Calculated properties

formula & symmetry & system & functional & remark & result & measured \\
\hline
Pca2₁ HfO2 with 9.38% Ce on the cation sites & - & zero stress, single Hf29Ce3O64 SQS cell, homogeneous polarization switching with polar and spacer layers interchanged & r2SCAN+rVV10 & another path to the same state is lower & volume per cation at the transition state 35.90 Å³; calculated energy gap (at the transition state) 2.44 eV & - \\
O vacancy near the (1-100)-oriented 4H-SiC/SiO2 interface & - & at a depth of 0.3 Å in amorphous SiO2 from interface 2, 2-fold coordinated by Si & HSE06 & one site in one model; shallow levels aren't counted & most stable defect charge state at the valence-band edge of 4H-SiC 2 e; stable defect charge in the n-type limit (EF = E_CBM) of 4H-SiC 0.00 e & - \\
a (100) superlattice of rutile TiO2 and ZrO2 & - & 1 and 3 cation planes in turn, stress-free, space group P2 & r2SCAN+rVV10 & not checked against measurements & effective coordination number (ECoN) of Zr 6; maximum displacement d_max of Zr from its ideal site 0.09 Å; maximum displacement d_max of O from its ideal site 0.12 Å & - \\
non-crystalline In–Ga–Zn oxide with [In]:[Ga]:[Zn] = 2:1:3 & - & Zn atom (bonded to 4 O at 1.90 to 2.06 Å), defect-free, melt-quenched sample 2 & HSE06 on r2SCAN geometries & such values missed their lab check; a learned potential made the glass & QCC C_Q for Zn-67 -23.0 MHz & - \\
native copper oxide modeled as Cu2O(100) with 5.6 bridging OH nm⁻² & - & reaction RuCp2 → C10H9Ru* + H* (by C-H scission, and then H2O leaves to the gas, taking the surface's OH with it; RuCp2 = bis(cyclopentadienyl)ruthenium), 1.43 nm² supercell & optB88-vdW//r2SCAN+rVV10 & not checked against measurements & ΔE_rxn (separated reactants → separated products) -0.30 eV & - \\
ZnO (wurtzite), Mg content 58.3% of cation sites & - & stress-free, one Mg28Zn20O48 SQS, homogeneous ferroelectric reversal along the path through the layered-hexagonal nonpolar reference & HSE06 on r2SCAN+rVV10 geometries & - & calculated energy gap (at the transition state) 3.95 eV & - \\
gaseous ReBr5 & - & - & PBE0-D3(BJ) & - & dipole moment μ 0.01 D; orbital energy of the HOMO -7.50 eV; calculated ΔE_HOMO-LUMO 2.93 eV; zero-point vibrational energy 11.6 kJ mol⁻¹; standard absolute molar entropy, 298 K 452 J/(mol K); calculated harmonic wavenumber of the strongest IR absorption band 249 cm⁻¹ & - \\
peroxide defect (q = +2) formed by hole self-trapping in amorphous In-Ga oxide with In:Ga = 1:5 & - & on atoms within a few angstroms of one oxygen site at the valence band top, originally bonded to gallium at 1.81 and 1.98 Å and indium at 2.07 Å & r²SCAN & a learned potential made the glass; not checked against measurements, and a related check on crystals missed; a single hole may be bound too weakly; one site in one model; the holes would rather be in the valence band & effective U parameter (correlation energy) 0.16 eV & - \\
gas-phase reaction SbH2(iPr) → SbH + C3H8 & - & - & PBE0-D3(BJ) & not checked against measurements; the products need a change of spin & single-step enthalpy barrier at 298 K 166.8 kJ mol⁻¹; ΔS‡ (298 K, 1 bar), one step 3 J/(mol K) & - \\
yttrium–gadolinium co-doped tetragonal Hf0.5Zr0.5O2 (P42/nmc), on 3.12% and 3.12% of cation sites respectively, with 1.56% of O sites vacant as compensation & - & fully relaxed Hf15Zr15YGdO63 supercell, one special quasi-random structure & r²SCAN & the same calculation in r2SCAN+rVV10 missed its lab check & relative energy with respect to the ferroelectric Pca2_1 phase 25.4 meV per formula unit & - \\
TiSi2 & Fddd & (111) surface, C54 structure, axes b < a < c, 18.6 Å slab, relaxed in the 1×1 cell, cut between atomic planes 0.28 Å apart, with Si outermost on both sides & r²SCAN & - & electron work function 4.52 eV & TiSi2 (Fddd): work function 4 eV (approximate mid-value of reported values) \\
WSi2(s) formation via WBr5(g) + 13/4 SiH2Cl2(g) → WSi2(s) + 5/4 SiBr4(g) + 13/2 HCl(g) & - & - & ωB97M(2) with measured sublimation enthalpies and rev-vdW-DF2's formation energy of the solid & the same calculation in ωB97M-V missed its lab check & ΔH(298 K) of reaction 0.68 eV & - \\
the gas-phase reaction SiH(NMe2)3 + HF → SiHF(NMe2)2 + HNMe2 & - & - & transition-state theory on ωB97M(2)//PBE0-D3(BJ) & not checked against measurements; the barrier from the reactants' complex may be much higher & log10 of the rate per molecule in s⁻¹ at a co-reactant partial pressure of 100 Pa and 200 °C 1.7; log10 of the rate per molecule in s⁻¹ at a co-reactant partial pressure of 100 Pa and 300 °C 1.8; log10 of the rate per molecule in s⁻¹ at a co-reactant partial pressure of 100 Pa and 400 °C 1.8 & - \\
calcium-doped tetragonal Hf0.5Zr0.5O2 (space group P42/nmc) with Ca on 3.12% of its cation sites and compensating vacancies on 1.56% of its O sites & - & on a (111) polar-phase template at 0% epitaxial strain, in its own energetically favored orientation, one Zr16Hf15CaO63 quasirandom configuration & r2SCAN+rVV10 & this method missed its lab check; functionals disagree widely & mean static dielectric constant at fixed strain 56.9; static ε^S33 in the film frame, fourfold axis at ~55° to the film normal 69.3; minimum principal value of the static relative permittivity tensor at fixed strain 19.4; intermediate principal component of the static permittivity tensor (clamped) 59.2; highest principal component of the static clamped-strain permittivity 92.0 & - \\
MnP-type WP & - & - & r2SCAN+rVV10//rev-vdW-DF2 & not checked against measurements & E_f (from solid W and black phosphorus) -0.41 eV per atom & - \\
the aqueous cleavage of the Si-Cl bond of SiCl(OH)2-Cl by F⁻ & - & 3 further explicit waters, etchant at 1 mol/L, associative path & r2SCAN-D4/SMD//B3LYP-D4 & this method missed its lab check & Gibbs free energy of the reactant complex relative to the separated reactants at 25 °C -8.3 kJ mol⁻¹; free energy of the Si–F bond-forming transition state TS1 relative to the isolated reactants at 25 °C 24.4 kJ mol⁻¹; free energy of the adduct intermediate relative to the isolated reactants at 25 °C -30.1 kJ mol⁻¹; Gibbs free energy of TS2 (Si–Cl bond cleavage) relative to the separated reactants at 25 °C -25.5 kJ mol⁻¹; Gibbs free energy of the product complex relative to the separated reactants at 25 °C -82.1 kJ mol⁻¹ & - \\
the gas-phase dissociation HfHF3 → HfHF2 + F & - & - & B2GP-PLYP-D3(BJ)//ωB97X-D3(BJ) & not checked against measurements & bond dissociation energy at 0 K 7.12 eV & - \\
zincite (ZnO) & - & substitutional N impurity at the O site paired with a Zn vacancy defect (N_{O}–Vac_{Zn}), charge +1, spin 1, about C1 symmetry, nucleus: O with 4 Zn at 1.93 to 1.99 Å, 3.38 Å from the atom with the most spin & PBEsol on HSE06 geometries & - & Fermi contact hyperfine coupling a_iso of ¹⁷O -4.54 MHz; oxygen-17 anisotropic hyperfine constant b, defined by A∥ = a + 2b -1.53 MHz; oxygen-17 quadrupole coupling constant (QCC) -0.67 MHz; N↑ − N↓ in the atom's Voronoi cell 0.018 electrons & - \\
the gas-phase reaction HfCl3(NHEt) → HfCl3 + NHEt & - & - & a collision-limit estimate on PBE0-D3(BJ) & not checked against measurements & log₁₀ of the upper-bound high-pressure-limit rate coefficient in s⁻¹ at 200 °C -26.7; log₁₀ of the upper-bound high-pressure-limit rate coefficient in s⁻¹ at 300 °C -18.8; log₁₀ of the upper-bound high-pressure-limit rate coefficient in s⁻¹ at 400 °C -13.2 & - \\
gaseous RhOBr2 & - & name: dibromooxorhodium & ωB97M-V//ωB97X-D3(BJ) & - & change in cation energy upon geometry optimization from the neutral structure -0.06 eV & - \\
dimerized Si(100)-(2×1) with one terminal Si-F bond per dimer atom & - & etch step (*Ge)(*Si)(*SiF)SiF + HF(g) → (*Ge)(*SiF)SiF2 + *SiH (HF breaking the Si-Si back bond; Ge in place of one of the site's Si neighbours), 1.18 nm² surface cell & HSE06-D3(BJ)//r2SCAN+rVV10 & not checked against measurements & pre-reaction adsorption energy (negative = favorable) -0.32 eV; product energy minus the sum of the isolated reactant energies -0.59 eV & - \\
otherwise adsorbate-free Si0.5Ge0.5(001) 2×1 surface, epitaxially strained to Si (−2.0%) & - & reaction H* + H* → H2(g) (recombinative desorption) at neighbouring atoms of two dimers in one row (Ge-H and Ge-H), 2.36 nm² surface cell & HSE06-D3(BJ)//r2SCAN+rVV10 & r2SCAN+rVV10 missed its lab check on barriers; a state with two lone dangling bonds may have a lower, spin-polarized form; one random arrangement of the alloy & energy barrier 1.49 eV; reverse barrier from the adsorbed products 0.64 eV & - \\
gas-phase dissociative ionization e⁻ + InH2(OSiMe3) → InH2 + OSiMe3⁺ (rearranged) + 2 e⁻ & - & - & CCSD(T)//ωB97X-D3(BJ) & not checked against measurements & thermodynamic threshold energy at 0 K 10.28 eV & - \\
a vacancy of Sn beside a vacancy of S in free-standing monolayer 1T-SnS2 & - & - & r2SCAN+rVV10 & an unsure charge correction; such values missed their lab check & ε(2-/0) − Ev 2.07 eV; Ec − ε(2-/0) -0.12 eV; (0/-2) charge transition level relative to the vacuum level -5.04 eV & - \\